Computed values

C2Si (P3m1) ((0001)-plane biaxial strain: -1.2%) was studied in r2SCAN, where its calculated minimum direct band gap equals 3.136 eV.